Computed values

SrPdO3 in C222_1 was studied in HSE, where its calculated minimum vertical gap between the valence and conduction bands equals 2.57 eV and its bandgap calculated with spin–orbit coupling (SOC) equals 2.47 eV.

C16H11N3 in P-1 was studied in HSE, where its calculated minimum vertical gap between the valence and conduction bands equals 3.90 eV and its bandgap calculated with spin–orbit coupling (SOC) equals 3.88 eV.

Cd2PdNpO6 in C2/m was studied in HSE, where its calculated minimum vertical gap between the valence and conduction bands equals 2.48 eV.

K4InI5 in R-3m was studied in r2SCAN+rVV10, where its calculated minimum vertical gap between the valence and conduction bands equals 3.09 eV and its bandgap calculated with spin–orbit coupling (SOC) equals 2.87 eV.

Nb4O5 in P4_2/nmc was studied in HSE, where its calculated minimum vertical gap between the valence and conduction bands equals 0.90 eV.

Within r²SCAN, CuMgF5 in C2/c is found to have a calculated minimum vertical gap between the valence and conduction bands of 1.63 eV.

Ba2OF2 in P42/mcm was studied in HSE, where its calculated minimum vertical gap between the valence and conduction bands equals 3.68 eV and its bandgap calculated with spin–orbit coupling (SOC) equals 3.61 eV.

Within r²SCAN, RbLiSiH6 in P312 is found to have a calculated minimum vertical gap between the valence and conduction bands of 2.68 eV.

Within HSE, RbGeF5 in P4/mmm is found to have a calculated minimum vertical gap between the valence and conduction bands of 7.69 eV and a bandgap calculated with spin–orbit coupling (SOC) of 7.69 eV.

Within HSE, Na4CdP2 in R-3m is found to have a calculated minimum vertical gap between the valence and conduction bands of 1.61 eV and a bandgap calculated with spin–orbit coupling (SOC) of 1.44 eV.

EuSi2O2N2 in P1 was studied in HSE, where its calculated minimum vertical gap between the valence and conduction bands equals 2.66 eV.

K6Pd3Br4Cl8 in Amm2 was studied in HSE, where its calculated minimum vertical gap between the valence and conduction bands equals 2.54 eV and its bandgap calculated with spin–orbit coupling (SOC) equals 2.50 eV.

Within HSE, Li2Cr2O7·2H2O in Cc is found to have a calculated minimum vertical gap between the valence and conduction bands of 4.31 eV and a bandgap calculated with spin–orbit coupling (SOC) of 4.30 eV.

Within HSE, SrCeBr6 in C2/c is found to have a calculated minimum vertical gap between the valence and conduction bands of 2.59 eV and a bandgap calculated with spin–orbit coupling (SOC) of 2.48 eV.

cadmium hydrazinium sulfate in P-1 was studied in HSE, where its calculated minimum vertical gap between the valence and conduction bands equals 6.74 eV and its bandgap calculated with spin–orbit coupling (SOC) equals 6.40 eV.

Within HSE, Tl2AmP4O12 in I-4 is found to have a calculated minimum vertical gap between the valence and conduction bands of 1.36 eV.